| crystal | case | method | remark | result |
|---|---|---|---|---|
| amorphous indium gallium zinc oxide with an atomic ratio of In:Ga:Zn = 2:1:3 | O atom (of those within 4 Å) whose 1s level changes most at an O vacancy (charge 0) | LAK with a full core hole on r²SCAN geometries | such values missed their lab check; a learned potential made the glass; some sites may ionize in a larger cell; some sites include a lasting rearrangement of the glass | shift of the onset of the O K-edge absorption (relative to the same atom without the defect, mean over the 3 sites where it's bonded to 2 In and 1 Ga) -0.26 eV; shift of the onset of the O K-edge absorption (relative to the same atom without the defect, mean over the 4 sites where it's bonded to 2 In and 2 Zn) -0.57 eV; shift of the onset of the O K-edge absorption (relative to the same atom without the defect, mean over the 5 sites where it's bonded to 1 In, 1 Ga and 2 Zn) -0.20 eV; shift of the centroid of the O K-edge absorption (relative to the same atom without the defect, mean over 27 sites) -0.09 eV; shift of the centroid of the O K-edge absorption (relative to the same atom without the defect, lowest of 27 sites) -0.46 eV; shift of the centroid of the O K-edge absorption (relative to the same atom without the defect, highest of 27 sites) 0.13 eV |
| amorphous indium gallium zinc oxide with an atomic ratio of In:Ga:Zn = 3:1:2 | O atom (neighbours Ga at 1.98 Å (which has 4 O), Zn at 2.11 Å (4 O), In at 2.12 Å (5 O), Ga at 2.22 Å (5 O); 2.39 Å from the defect) at an O vacancy (charge 0; the missing O was bonded to 3 In and 1 Ga; nearest metals In at 1.5 Å, Ga at 1.8 Å, In at 2.3 Å, In at 2.4 Å and Zn at 3.0 Å) | r²SCAN with a full core hole | such values missed their lab check; a learned potential made the glass; it may ionize in a larger cell | shift of the onset of the O K-edge absorption (relative to the same atom without the defect) -0.76 eV; shift of the centroid of the O K-edge absorption (relative to the same atom without the defect) -0.21 eV |
| amorphous In-Zn oxide (In:Zn = 1:2) | O atom (neighbours Zn at 1.94 Å (which has 4 O), Zn at 2.03 Å (3 O), In at 2.11 Å (5 O), Zn at 2.22 Å (5 O); 3.25 Å from the defect) at an O vacancy (charge 0; the missing O was bonded to 3 In and 2 Zn; nearest metals Zn at 1.6 Å, In at 1.9 Å, In at 2.4 Å, Zn at 2.4 Å and In at 2.7 Å) | r²SCAN with half a core hole | such values missed their lab check; a learned potential made the glass; includes a lasting rearrangement of the glass | shift of the onset of the O K-edge absorption (relative to the same atom without the defect) -0.73 eV; shift of the centroid of the O K-edge absorption (relative to the same atom without the defect) 0.10 eV |
| indium zinc oxide (amorphous, 5 In per 1 Zn) | O atom (neighbours In at 2.09 Å (which has 6 O), In at 2.11 Å (6 O), In at 2.19 Å (5 O); 3.45 Å from the defect) at an O vacancy (charge 0; the missing O was bonded to 4 In; nearest metals In at 2.1 Å, In at 2.2 Å, In at 2.6 Å, In at 2.7 Å and Zn at 3.3 Å) | r²SCAN with a full core hole | such values missed their lab check; a learned potential made the glass; the structure isn't a minimum in HSE06 | shift of the onset of the O K-edge absorption (relative to the same atom without the defect) -0.30 eV; shift of the centroid of the O K-edge absorption (relative to the same atom without the defect) 0.33 eV |
| gallium zinc oxide (amorphous, 5 Ga per 1 Zn) | O atom (neighbours Ga at 1.87 Å (which has 4 O), Ga at 1.88 Å (5 O), Ga at 1.89 Å (4 O); 2.45 Å from the defect) at an O vacancy (charge 0; the missing O was bonded to 2 Ga and 1 Zn; nearest metals Ga at 1.3 Å, Zn at 1.8 Å, Ga at 2.4 Å, Ga at 2.9 Å and Zn at 3.5 Å) | r²SCAN with a full core hole | such values missed their lab check; a learned potential made the glass | shift of the onset of the O K-edge absorption (relative to the same atom without the defect) -0.35 eV; shift of the centroid of the O K-edge absorption (relative to the same atom without the defect) -0.20 eV |
| amorphous In-Ga oxide (In:Ga = 2:1) | O atom (of a hydroxyl; neighbours In at 2.13 Å (which has 5 O), In at 2.14 Å (6 O); H at 0.977 Å; 0.98 Å from the defect) at interstitial H (charge +1; as a hydroxyl; nearest metals In at 2.6 Å, In at 2.8 Å, In at 2.8 Å, Ga at 3.3 Å and In at 3.6 Å) | LAK with a full core hole on r²SCAN geometries | such values missed their lab check; a learned potential made the glass | shift of the onset of the O K-edge absorption (relative to the same atom without the defect) 1.42 eV; shift of the centroid of the O K-edge absorption (relative to the same atom without the defect) 0.95 eV |
| amorphous In-Zn oxide (In:Zn = 1:5) | O atom (of those within 4 Å) whose 1s level changes most at an O vacancy (charge +2) | r²SCAN with half a core hole | such values missed their lab check; a learned potential made the glass; some sites aren't minima in HSE06; some sites include a lasting rearrangement of the glass | shift of the onset of the O K-edge absorption (relative to the same atom without the defect, mean over the 3 sites where it's bonded to 2 In and 2 Zn) -0.20 eV; shift of the onset of the O K-edge absorption (relative to the same atom without the defect, mean over the 11 sites where it's bonded to 1 In and 3 Zn) -0.46 eV; shift of the onset of the O K-edge absorption (relative to the same atom without the defect, mean over the 9 sites where it's bonded to 4 Zn) 0.09 eV; shift of the centroid of the O K-edge absorption (relative to the same atom without the defect, mean over 25 sites) -0.16 eV; shift of the centroid of the O K-edge absorption (relative to the same atom without the defect, lowest of 25 sites) -0.81 eV; shift of the centroid of the O K-edge absorption (relative to the same atom without the defect, highest of 25 sites) 0.32 eV |
| amorphous indium gallium zinc oxide with an atomic ratio of In:Ga:Zn = 5:1:3 | O atom (of a hydroxyl; neighbours In at 2.11 Å (which has 6 O), Zn at 2.13 Å (5 O); H at 1.008 Å; 1.01 Å from the defect) at interstitial H (charge +1; as a hydroxyl; nearest metals In at 2.5 Å, In at 2.6 Å, Zn at 2.6 Å, In at 2.7 Å and Zn at 2.7 Å) | r²SCAN with a full core hole | such values missed their lab check; a learned potential made the glass | shift of the onset of the O K-edge absorption (relative to the same atom without the defect) 1.75 eV; shift of the centroid of the O K-edge absorption (relative to the same atom without the defect) 1.46 eV |
| indium gallium oxide (amorphous, 1 In per 2 Ga) | O atom (neighbours Ga at 1.90 Å (which has 4 O), Ga at 2.02 Å (5 O), In at 2.04 Å (4 O); 3.97 Å from the defect) at an O vacancy (charge +2; the missing O was bonded to 3 Ga; nearest metals Ga at 2.1 Å, Ga at 2.4 Å, Ga at 2.5 Å, In at 3.2 Å and Ga at 3.3 Å) | LAK with a full core hole on r²SCAN geometries | such values missed their lab check; a learned potential made the glass | shift of the onset of the O K-edge absorption (relative to the same atom without the defect) -0.28 eV; shift of the centroid of the O K-edge absorption (relative to the same atom without the defect) -0.09 eV |
| amorphous indium gallium zinc oxide with an atomic ratio of In:Ga:Zn = 2:3:1 | O atom (of a hydroxyl; neighbours Ga at 2.02 Å (which has 5 O), Ga at 2.06 Å (5 O), Zn at 2.06 Å (5 O); H at 0.985 Å; 0.98 Å from the defect) at interstitial H (charge +1; as a hydroxyl; nearest metals Ga at 2.6 Å, Zn at 2.6 Å, Ga at 2.6 Å, Ga at 2.9 Å and Ga at 3.3 Å) | r²SCAN with a full core hole | such values missed their lab check; a learned potential made the glass | shift of the onset of the O K-edge absorption (relative to the same atom without the defect) 1.61 eV; shift of the centroid of the O K-edge absorption (relative to the same atom without the defect) 0.90 eV |
| amorphous indium gallium zinc oxide with an atomic ratio of In:Ga:Zn = 10:1:1 | O atom (of a hydroxyl; neighbours In at 2.25 Å (which has 6 O), In at 2.27 Å (6 O), In at 2.28 Å (6 O); H at 0.983 Å; 0.98 Å from the defect) at interstitial H (charge +1; as a hydroxyl; nearest metals In at 2.8 Å, In at 2.9 Å, In at 2.9 Å, In at 3.0 Å and In at 3.0 Å) | r²SCAN with half a core hole | such values missed their lab check; a learned potential made the glass; includes a lasting rearrangement of the glass | shift of the onset of the O K-edge absorption (relative to the same atom without the defect) 1.72 eV; shift of the centroid of the O K-edge absorption (relative to the same atom without the defect) 1.62 eV |
| amorphous Ga-Zn oxide (Ga:Zn = 2:1) | O atom (neighbours Ga at 1.79 Å (which has 4 O), Ga at 1.82 Å (4 O), Zn at 2.10 Å (5 O); 3.01 Å from the defect) at an O vacancy (charge +2; the missing O was bonded to 3 Ga; nearest metals Ga at 2.0 Å, Ga at 2.5 Å, Ga at 3.1 Å, Ga at 3.5 Å and Ga at 3.5 Å) | r²SCAN with half a core hole | such values missed their lab check; a learned potential made the glass | shift of the onset of the O K-edge absorption (relative to the same atom without the defect) -0.14 eV; shift of the centroid of the O K-edge absorption (relative to the same atom without the defect) 0.06 eV |